r2SCAN+D3(BJ) gives a nanosheet of Hf2VS4Se2 (space group #12) (1L nanosheet) a work function of 6.0 eV.

PET-OMAD-S (machine-learned potential) gives Ba3As2Sb (space group #189) a shear modulus (Hill average) of 14.53 GPa, a Young's modulus (Hill average) of 37.78 GPa, an elastic constant C11 of 51.15 GPa, an elastic constant C12 of 26.34 GPa, an elastic constant C13 of 20.83 GPa and an elastic constant C33 of 46.36 GPa.